DFT results

1. Ta₂Co in I4/mcm, No. 140, Ni_Ta, 1 in every 16 substituted: SOGGA density of states within about 0.4 eV of the Fermi level 0.918 states/eV per atom
2. ZrTi₂MoN₂ in P2/m, No. 10: PBEsol density of states within about 0.4 eV of the Fermi level 0.505 states/eV per atom
3. La₂Pd₂Bi in P4/mbm, No. 127, neutral V_La, supercell size: 30 atoms: HSE06 density of states within about 0.4 eV of the Fermi level 0.490 states/eV per atom
4. delta-Al₃Ni₂, Mo_Al (6-fold site), 1 in every 18 substituted: HSE06 density of states within about 0.4 eV of the Fermi level 0.259 states/eV per atom
5. Gd₃Ni₃Al₂Ga in Amm2, No. 38: v2-sregTM density of states within about 0.4 eV of the Fermi level 0.713 states/eV per atom, spin polarisation near the Fermi level 1.38 %, largest spin moment on one atom 6.870 μB
6. CsAgF₃ in I4/mcm, No. 140: LDA density of states within about 0.4 eV of the Fermi level 0.258 states/eV per atom
7. Hf₂BC₃ in Imm2, No. 44: mBEEF density of states within about 0.4 eV of the Fermi level 0.284 states/eV per atom
8. Ru₃PtPd₂Si₃ in Pm, No. 6, neutral V_Ru (next to 3 Pd, 2 Pt, 3 Ru and 5 Si), supercell size: 36 atoms: HISS density of states within about 0.4 eV of the Fermi level 0.391 states/eV per atom
9. Rh₄Sn₃As in Pm, No. 6: MS1 density of states within about 0.4 eV of the Fermi level 0.421 states/eV per atom
10. MgV₄GaC₂ in P6̄m2, No. 187, neutral Vac_C, supercell size: 32 atoms: LDA density of states within about 0.4 eV of the Fermi level 0.769 states/eV per atom
11. YGeS in I4/mmm, In substituting for Ge, 1 in 10: HSE06 density of states within about 0.4 eV of the Fermi level 0.280 states/eV per atom
12. Sc₃Pd₄Ag in R3̄m, No. 166: optB88-vdW density of states within about 0.4 eV of the Fermi level 0.609 states/eV per atom